Calculated properties

Formula & Space group & Functional & Mean plasma frequency within the layers [eV] \\
\hline
YTe$_5$ & P4/nmm, No. 129 & r²SCAN+rVV10 & 8.54 \\